* adsorbate-free W (110) facet, surface W atom (bonded to 10 W, and to N and Ta of the adsorbate; 0.1 Å above the adsorbate-free surface's top heavy atom) beside reacted Ta(NMe2)5 (split into C8H24N4Ta (on W) and C2H6N (on W)), coverage 0.88 × 10¹⁴ cm⁻²: PBEsol ΔSCF on r2SCAN+rVV10 geometries (remark: its lab check passed, but had no case like this; other products may be lower) Fermi-referenced W 4f7/2 XPS binding energy calibrated to a single measured peak 31.18 eV, W 4f7/2 BE shift from the substrate signal -0.21 eV